First-principles data

Within r²SCAN, a neutral palladium interstitial in monoclinic PdNb$_{2}$S$_{6}$ (space group #12) (27-atom simulation cell) is found to have a density of states within about 0.4 eV of the Fermi level of 0.234 states/eV per atom. Within r2SCAN+SOC, a tin-on-magnesium substitution in tetragonal SrMgIn$_{2}$Al (space group #119) (sublattice concentration 1/5) is found to have a density of states within about 0.4 eV of the Fermi level of 0.276 states/eV per atom. Within HSE, N substituting for O (site 3 of 3) in WPO5 (space group C2/c) (1 in 20) is found to have a density of states within about 0.4 eV of the Fermi level of 0.187 states/eV per atom. Within MS0, a bismuth-on-niobium substitution (site 1 of 2) in hexagonal HfNbN$_{2}$ (space group #187) (sublattice concentration 1/12) is found to have a density of states within about 0.4 eV of the Fermi level of 0.286 states/eV per atom. A barium-on-calcium substitution (next to 5 Ca, 8 Mg and 1 Sc) in tetragonal Ca$_{3}$Mg$_{4}$Sc (space group #123) (sublattice concentration 1/12) was studied in HSE, where its density of states within about 0.4 eV of the Fermi level equals 0.695 states/eV per atom. Within GGA-PBEsol, a neutral Ag vacancy (site 1 of 4) in Au4Ag7Sb (space group C2/m) (36-atom cell) is found to have a density of states within about 0.4 eV of the Fermi level of 0.264 states/eV per atom. Within HSE, a neutral Sc-on-Co antisite in ScCo2 (space group Fd-3m) (24-atom cell) (remark: doubtful: the cells may be in different spin or electronic states, so their differences needn't come from the stated change) is found to have a density of states within about 0.4 eV of the Fermi level of 0.396 states/eV per atom, a spin polarisation near the Fermi level of 2.85 %, a net spin moment of the cell of 17.83 μB and a largest spin moment on one atom of 1.863 μB. A neutral W vacancy (next to 4 Ge and 6 Si) in W2Mo2GeSi7 (space group P4mm) (48-atom cell) was studied in r2SCAN+SOC, where its density of states within about 0.4 eV of the Fermi level equals 0.168 states/eV per atom. Within GGA-PBEsol, a tin-on-aluminum substitution in tetragonal ZrNb$_{2}$Al (space group #123) (sublattice concentration 1/8) is found to have a density of states within about 0.4 eV of the Fermi level of 0.928 states/eV per atom. A nickel-on-palladium substitution in monoclinic LaPdAl$_{11}$ (space group #12) (sublattice concentration 1/4) was studied in r²SCAN, where its density of states within about 0.4 eV of the Fermi level equals 0.415 states/eV per atom. Within r2SCAN+SOC, orthorhombic La$_{5}$Si$_{3}$O (space group #69) is found to have a density of states within about 0.4 eV of the Fermi level of 0.783 states/eV per atom. Within r²SCAN, a neutral antimony vacancy defect in trigonal Zr$_{6}$GeSb$_{2}$ (space group #157) (27-atom simulation cell) is found to have a density of states within about 0.4 eV of the Fermi level of 0.600 states/eV per atom. Within SOGGA, neutral rhodium on the indium site (site 3 of 3) in tetragonal Ca$_{2}$RhIn$_{8}$ (space group #123) (33-atom simulation cell) is found to have a density of states within about 0.4 eV of the Fermi level of 0.451 states/eV per atom. Pd substituting for Au in Zr2AuAl2 (space group C2/m) (16.7% Pd) was studied in HSE, where its density of states within about 0.4 eV of the Fermi level equals 0.438 states/eV per atom. Within BEEF-vdW, a germanium-on-gallium substitution (site 3 of 3) in tetragonal Ca$_{2}$Cu$_{3}$ZnGa$_{4}$ (space group #115) (sublattice concentration 1/16) is found to have a density of states within about 0.4 eV of the Fermi level of 0.404 states/eV per atom. Neutral scandium on the zirconium site (next to 5 Mg, 1 Sc and 6 Zr) in monoclinic Mg$_{3}$ScZr$_{2}$ (space group #12) (36-atom simulation cell) was studied in r²SCAN, where its density of states within about 0.4 eV of the Fermi level equals 0.883 states/eV per atom. Within r²SCAN, monoclinic Fe$_{3}$Co$_{5}$Ni$_{2}$ (space group #8) is found to have a density of states within about 0.4 eV of the Fermi level of 0.845 states/eV per atom, a spin polarisation near the Fermi level of -68.48 % and a largest spin moment on one atom of 2.737 μB. trigonal Co$_{2}$In$_{3}$ (space group #164) was studied in GGA-PBEsol, where its density of states within about 0.4 eV of the Fermi level equals 1.004 states/eV per atom and its largest spin moment on one atom equals 0.350 μB. monoclinic Hf$_{4}$NbS$_{10}$ (space group #12) was studied in HSE12s, where its density of states within about 0.4 eV of the Fermi level equals 0.194 states/eV per atom. Within HSE, a bismuth-on-platinum substitution in cubic PtAg$_{3}$ (space group #221) (sublattice concentration 1/8) is found to have a density of states within about 0.4 eV of the Fermi level of 0.220 states/eV per atom. Within TM, CaIrCoSi2 (space group I-4m2) is found to have a density of states within about 0.4 eV of the Fermi level of 0.383 states/eV per atom. Within HSE, Co2CuNiP2 (space group P-4m2) is found to have a density of states within about 0.4 eV of the Fermi level of 0.324 states/eV per atom. A silver-on-tantalum substitution (site 1 of 2) in 4Hc-tantalum diselenide (space group #186) (sublattice concentration 1/12) was studied in r²SCAN, where its density of states within about 0.4 eV of the Fermi level equals 0.627 states/eV per atom. An antimony-on-nickel substitution in L12 Ni$_{3}$Ge (space group #221) (8.33% Sb doping) was studied in HSE, where its density of states within about 0.4 eV of the Fermi level equals 0.432 states/eV per atom.